Simulation summary

r2SCAN-D4//ωB97X-D3(BJ) run on post-reactive complex in the gas-phase reaction of HfH₂(CH₃O)₂ with H₂ to give HfH₃(CH₃O) and CH₃OH, singlet (remark: not checked against measurements) finished: enthalpy at 298 K with respect to the infinitely separated reactants = 116.9 kJ/mol
ωB97M-V//ωB97X-D3(BJ) run on pre-reaction complex of the gas-phase ligand exchange Al(CH₃)₂Cl + SiH(CH₃)₃ → AlH(CH₃)Cl + Si(CH₃)₄, singlet (remark: not checked against measurements) finished: enthalpy at 298 K with respect to the infinitely separated reactants = -37.9 kJ/mol
PBE0-D3(BJ)//ωB97X-D3(BJ) run on ReF₆·(CH₃)₃CNH₂ adduct preceding gas-phase protolysis to Re((CH₃)₃CNH)F₅ and HF, doublet (remark: not checked against measurements; strong spin-orbit coupling is left out) finished: enthalpy at 298 K with respect to the infinitely separated reactants = -69.4 kJ/mol
PBE0-D3(BJ)//ωB97X-D3(BJ) (ωB97X-V for some structures) run on product complex for the gas-phase ligand-exchange reaction WHBr₄ + AlH₃ → WH₂Br₃ + AlH₂Br, doublet (remark: not checked against measurements; strong spin-orbit coupling is left out) finished: enthalpy at 298 K with respect to the infinitely separated reactants = -225.0 kJ/mol
PW6B95-D3(BJ)//ωB97X-D3(BJ) run on reactant complex of the gas-phase ligand exchange TaH3Cp2 + Zn(C2H5)2 → TaH2(C2H5)Cp2 + ZnH(C2H5), singlet (remark: not checked against measurements) finished: enthalpy at 298 K with respect to the infinitely separated reactants = -51.4 kJ/mol
r2SCAN-D4//ωB97X-D3(BJ) run on intermediate of the gas-phase oxidative addition TaHCp2 + N2H4 → TaH(NH2)2Cp2, triplet, with both the old and the new bonds (remark: not checked against measurements; strong spin-orbit coupling is left out) finished: enthalpy at 298 K with respect to the infinitely separated reactants = 57.6 kJ/mol
ωB97M-V//ωB97X-D3(BJ) run on the reactant complex of the gas-phase protolysis Ta(NH2)3F2 + NH3 → Ta(NH2)4F + HF, singlet (remark: not checked against measurements) finished: enthalpy at 298 K with respect to the infinitely separated reactants = -57.8 kJ/mol
PBE0-D3(BJ)//ωB97X-D3(BJ) run on the reactant complex of the gas-phase insertion NbH3Cp2 + SiCl2 → NbH2(SiHCl2)Cp2, singlet (remark: not checked against measurements) finished: enthalpy at 298 K with respect to the infinitely separated reactants = -93.6 kJ/mol